Simulation summary

crystal, space group, method, result
Tl2PuSnSe4, P2/m, r2SCAN+rVV10, Tl 6s orbital occupancy per atom 1.9; occupied Tl 6s band center relative to the Fermi level -4.85 eV; Tl 6p orbital occupancy per atom 1.0; Pu 6d orbital occupancy per atom 2.2; Pu 5f orbital occupancy per atom 5.2; occupied Pu 5f band center relative to the Fermi level -1.57 eV
CuMnIn2Te4, I-42m, r2SCAN+rVV10, In 5p orbital occupancy per atom 1.6; Te 5s orbital occupancy per atom 1.7; occupied Te 5s band center relative to the Fermi level -12.44 eV; Te 5p orbital occupancy per atom 4.5; occupied Te 5p band center relative to the Fermi level -4.00 eV
U3Al2Si3, I4cm, r2SCAN meta-GGA, Si 3p orbital occupancy per atom 2.6; occupied Si 3p band center relative to the Fermi level -2.66 eV
Sr2Ag6InGa, C2/m, r2SCAN meta-GGA, Ga 4s orbital occupancy per atom 1.5; occupied Ga 4s band center relative to the Fermi level -6.52 eV; Ga 4p orbital occupancy per atom 3.0; occupied Ga 4p band center relative to the Fermi level -2.26 eV
Pt5Ag3, C2/m, r2SCAN meta-GGA, Pt 5d orbital occupancy per atom 9.0; occupied Pt 5d band center relative to the Fermi level -2.92 eV; Ag 4d orbital occupancy per atom 9.8; occupied Ag 4d band center relative to the Fermi level -4.39 eV
NaInHfCl6, P-31c, r2SCAN+rVV10, In 5s orbital occupancy per atom 1.9; centre of gravity of the occupied In 5s states with respect to the top of the valence band -1.91 eV; In 5p orbital occupancy per atom 0.7; Hf 5d orbital occupancy per atom 2.4; Cl 3p orbital occupancy per atom 5.4; centre of gravity of the occupied Cl 3p states with respect to the top of the valence band -3.01 eV
La6FeCu2, P21/c, r2SCAN meta-GGA, La 5d orbital occupancy per atom 2.3; occupied La 5d band center relative to the Fermi level -1.35 eV; La 4f orbital occupancy per atom 0.2; occupied La 4f band center relative to the Fermi level -1.18 eV; Fe 3d orbital occupancy per atom 7.0; occupied Fe 3d band center relative to the Fermi level -1.56 eV
TiNbSbO6, P-1, r2SCAN meta-GGA, Ti 3d orbital occupancy per atom 1.9; centre of gravity of the occupied Ti 3d states with respect to the top of the valence band -3.59 eV; Nb 4d orbital occupancy per atom 2.5; centre of gravity of the occupied Nb 4d states with respect to the top of the valence band -4.22 eV; Sb 5s orbital occupancy per atom 1.6; centre of gravity of the occupied Sb 5s states with respect to the top of the valence band -5.84 eV